Calculated properties

## Al5RhTa2 (space group P4/mmm)
PET-OMat-S (machine-learned potential) results
remark: without LO-TO splitting
top optical phonon: 336 cm⁻¹

## fluorite-type In2Au, +3% biaxial (111) strain at constant perpendicular cell length
DFT (r2SCAN) results
remark: without LO-TO splitting
top optical phonon: 108 cm⁻¹